Simulation summary

1. dissociation of adsorbed cyclo[C(CH$_2$CH$_3$)(SiCl$_2$)CHCHCHCH] into cyclo[C(CH$_2$CH$_3$)(SiCl)CHCHCHCH]* and Cl* on Co/Si-terminated CoSi$_2$(110): rev-vdW-DF2 (remark: this method missed its lab check) activation energy (E$_a$) relative to the adsorbed reactant state 0.26 eV
2. clean InN(10-10) surface, reaction NH3(g) → NH2* + H* (dissociative adsorption; NH2 goes to the In atom and H to the N atom) at two top atoms that face each other across a trough (bare In and bare N), 1.61 nm² cell: r2SCAN+rVV10 new N-In bond length in the product 2.11 Å, new H-N bond length in the product 1.03 Å
3. amorphous HfO$_2$ with 6.7 OH groups per square nanometer, reaction O-AlMe2* + H2O → O-AlMe(OH)* + CH4 (co-reactant's ligand exchange; following O-H* + AlMe3 → O-AlMe2* + CH4; the grafted Al is bonded to one O and one OH of the surface), 1.19 nm² cell: transition-state theory on rev-vdW-DF2//r2SCAN+rVV10 (remark: r2SCAN+rVV10 missed its lab check on barriers; a higher saddle may lie on the way; one patch of a glass that a learned potential made; the barrier may be largely the molecule's release from another site) log₁₀ of the rate of crossing the barrier from the gas, per free site, in s⁻¹, at p = 1 Torr and T = 100 °C -1.9, log₁₀ of the rate of crossing the barrier from the gas, per free site, in s⁻¹, at p = 1 Torr and T = 200 °C -1.2, log₁₀ of the rate of crossing the barrier from the gas, per free site, in s⁻¹, at p = 1 Torr and T = 300 °C -0.7, log₁₀ of the rate of crossing the barrier from the gas, per free site, in s⁻¹, at p = 1 Torr and T = 400 °C -0.3, log10 of the rate constant in s⁻¹ from the adsorbed state at 100 °C 2.2, log10 of the rate constant in s⁻¹ from the adsorbed state at 200 °C 4.5
4. gaseous PtO(OH)2, name: dihydroxooxoplatinum: binary-encounter-Bethe (BEB) theory on G0W0 levels//ωB97X-D3(BJ) (remark: not checked against measurements) maximum total electron-impact ionization cross section 11.5 Å², energy of the electron-impact ionisation cross-section maximum 90 eV